Calculated properties

1. Ta4N5 (space group I4/m, No. 87), Mo at the Ta position, rich limits from the elemental reference phases or the onset of spontaneous vacancy formation, neglecting secondary compound phases: r2SCAN meta-GGA (remark: not checked against measurements) defect formation energy of dissolved Mo, Ta-rich chemical potentials, bulk Mo reference 1.71 eV, defect formation energy of dissolved Mo, N-rich chemical potentials, bulk Mo reference -0.25 eV
2. amorphous-phase Nb2O5, one H2O molecule, at the minimum-energy site of one simulation cell, centre 2.37 Å from the closest atom of the guest-free glass, closest contact H···O = 1.82 Å: r²SCAN+rVV10 (remark: not checked against measurements; a learned potential made the glass; for the intact gas, which may also react with the glass) E(host + dissolved gas) − E(host) − E(free gas) -0.93 eV, ZPE correction to E_sol 0.12 eV